Simulation summary

PBEsol ΔSCF on r2SCAN+rVV10 geometries predicts that a surface Zr atom (bonded to 8 O; 1.9 Å below the adsorbate-free surface's top heavy atom) beside intact adsorbed CF3COOH on monoclinic ZrO2(-111) hydroxylated to 4.5 bridged OH groups/nm² (surface concentration Γ = 0.75 nm⁻²) (remark: its lab check passed, but had no case like this; its calibration, in a metal, may not carry over; at best metastable, as a reacted form is lower; a bond of the surface opens; less sure for a transition metal in a compound) has a core-level Zr 3d5/2 binding energy (from the vacuum level of the adsorbate-free surface, calibrated to one measured line) of 185.98 eV.